First-principles data

With DFT (r2SCAN), we obtain for Ba2(SeO3)(SeO4) (P-1) a net magnetic moment of 0.00 μB/atom.